We ran LDA on Mg2TiSiO6 in Cm (remark: doubtful: it includes the strain energy of another functional's geometry) and found that its ΔEf is -3.12 eV/atom.